Compound  Case  Method  Remark  Result
F on O's site in amorphous In-Zn oxide (In:Zn = 5:1)  charge +1, as a fluoride ion, with F bonded to In at 2.20 Å, In at 2.34 Å, In at 2.35 Å  r2SCAN meta-GGA  a learned potential made the glass  harmonic wavenumber of the highest localised defect vibration (host immobilised) 342 1/cm; Bader charge q_Bader of that F -0.81 e
Cl on O's site in amorphous In-Zn oxide (In:Zn = 2:1)  charge +1, as a chloride ion, with Cl bonded to Zn at 2.40 Å, In at 2.61 Å  r2SCAN meta-GGA  a learned potential made the glass  harmonic wavenumber of the highest localised defect vibration (host immobilised) 252 1/cm; Bader charge q_Bader of that Cl -0.69 e